DFT results

A surface O atom (bonded to 3 La, and to Zr of the adsorbate; 0.9 Å below the adsorbate-free surface's top heavy atom) beside the adsorbed product of the step O-H* + ZrCl4 → O-ZrCl3* + HCl on hydroxylated hexagonal La2O3(0001), with 10.0 OH per nm² (coverage 0.83 per nm²) was studied in r2SCAN+rVV10 (remark: one of several forms of this termination; the surface is metastable, as it has a lower form; the product may have lower forms), where its min. O-La bond distance equals 2.50 Å, its largest bond length d(O–La) equals 2.59 Å and its O–Zr bond length to the adsorbate equals 1.94 Å.